low-density a-InGaZnO4 (ρ = 5.24 g/cm³), O atom (bonded to 1 In and 3 Zn; 3.49 Å from the defect) at an O vacancy holding one H (charge -1; as H on metal; the missing O was bonded to 2 In and 2 Zn; nearest metals In at 1.5 Å, In at 2.1 Å, Zn at 2.5 Å, Zn at 2.6 Å and Ga at 3.9 Å) by HSE06 on r2SCAN geometries (remark: such values missed their lab check; a learned potential made the glass; metals trap two of the electrons, and in HSE06 such forms are almost never as stable as charge +1) => quadrupole coupling C_Q of ¹⁷O 3.08 MHz